{"compound": "initially bare rutile TiO2(110), after adsorbing 3.5 HBr per nm²", "system": "1.15 nm² cell", "method": "r2SCAN+rVV10", "remark": "from a provisional projection; sensitive to the slab's thickness", "mean H-O ICOHP (added H bonded to 1 O) [eV]": -9.08, "mean H-O bond order ICOBI (added H bonded to 1 O)": 0.73}